crystal, space group, functional, states at Fermi level with spin-orbit coupling [per eV per atom]
GdTe3 (gadolinium tritelluride), "Cmcm, no. 63", r2SCAN+rVV10, 0.21